formula	symmetry	system	functional	index of refraction n at a wavelength of 589 nm accounting for electron-hole attraction	measured
Pb₂AlTaO₆	#225	-	HSE06+BSE	2.680	-
wurtzite magnesium selenide	-	+2.4% biaxial strain parallel to (101̄0)	G0W0+BSE	2.248	unstrained MgSe (rock salt, Fm-3m): refractive index = 2.44 (at 589 nm)
MgZnO2	P-3m1	+1% uniaxial strain along [0001]	HSE06+BSE	1.961	-
zinc-blende BeSe	F-43m	+1.6% biaxial strain in the (110) plane, other dimensions held	HSE06+BSE	2.637	-
ordered Ge₀.₇₅Si₀.₂₅O₂	#12	-	HSE06+BSE	1.959	-
KNaO	P4/nmm	-	G0W0+BSE	1.802	-
cubic HfO2	Fm-3m	-	HSE06+BSE	2.355	HfO2 (phase not stated): refractive index = 1.95 (infrared)
Mg₂SiO₄ (magnesium orthosilicate)	#227	-	HSE06+BSE	1.765	Mg2SiO4 (forsterite, Pnma): refractive index = 1.7
diamond (carbon)	-	shear strain of +3.38% between the [001] and [110] directions	G0W0+BSE	2.458	unstrained C (diamond, Fd-3m): refractive index = 2.419 (visible)
Mg₂Al₂S₃Te₂	#164	-	HSE06+BSE	2.719	-
rhombohedral LAO	-	+2% axial strain along [112̄0] at fixed cross-section	HSE06+BSE	2.159	unstrained LaAlO3 (R-3c): refractive index = 2 (single crystal, at 611 nm)
Sr₂ZnO₂Br₂	#12	+1% biaxial strain parallel to (100)	HSE06+BSE	2.049	-
orthorhombic ZnSiN2	Pna21	+3.6% shear strain between [001] and [100]	HSE06+BSE	2.302	ZnSiN2 (Pna21): refractive index = 2.18 (film, at 676.4 nm, in the basal plane, TM guided mode, assumed to be n_y)
Mg2AlGa3O8	R-3m	-	HSE06+BSE	1.866	-
CdCN₂ (cadmium cyanamide)	#166	-	HSE06+BSE	2.171	-
AlN (aluminum nitride)	#225	shear strain of +1.2% between the [110] and [001] directions	HSE06+BSE	2.385	unstrained AlN (wurtzite, P63mc): refractive index = 2.2 (300 K)
Ga₂AlBN₄	#111	shear strain of +0.75% between the [100] and [001] directions	HSE06+BSE	2.401	-
ordered Mg₀.₅Zn₀.₅S	#156	ε_[11̄00] = +3%, uniaxial	HSE06+BSE	2.405	-
LiNbO3-type zinc metagermanate	#161	-	G0W0+BSE	2.035	-
La2HfZrO7	Cm	at 15 GPa	HSE06+BSE	2.291	-
ordered Al₀.₄Ga₀.₆N	#44	-	HSE06+BSE	2.346	-
Ca₂SnO₄ (calcium orthostannate)	#55	-1.5% biaxial strain parallel to (001)	HSE06+BSE	2.034	-
CdPbF₆	#148	-	HSE06+BSE	1.897	-
Mg₂SnO₄ (magnesium orthostannate)	#164	-	HSE06+BSE	2.020	-
hexagonal InGaO₃	-	shear strain of +0.75% between the [0001] and [112̄0] directions	HSE06+BSE	2.112	-
Zn₃Ga₃Si₂TaO₁₄	#150	-	HSE06+BSE	2.023	-
KLaTi2O6	P4/mmm	-	HSE06+BSE	2.519	-
LiLa₂CuO₂Se₂	#115	using the LiLa₂CuO₂S₂ cell parameters	HSE06+BSE	2.666	-
Be2SeS	Imma	-	HSE06+BSE	2.431	-
YScO3	Imma	-	HSE06+BSE	2.179	-
LaScGe₂O₇	#5	-	HSE06+BSE	1.964	-
Li₄OBr₂	#139	ε_[110] = +1.5%, uniaxial	HSE06+BSE	2.020	-